Computed values

| formula | system | method | remark | absolute IR intensity A per cell (E ∥ surface, both directions summed) [km/mol] |
|---|---|---|---|---|
| amorphous SiO2 with 4.1 OH per nm² | band of the rock of CH3 bonded to C (mixed with the C-C stretch of CH3 bonded to C; the 2nd highest in wavenumber of 3 such; one mode per cell) at the reacting site after the step O-H* + SiMe3(OEt) → O-SiMe2(OEt)* + CH4, 1.5 nm² cell | DFT (PBEsol) | not checked against measurements; one small patch, and a learned potential made the glass; the product may have lower forms; rough, from few k-points | 49 |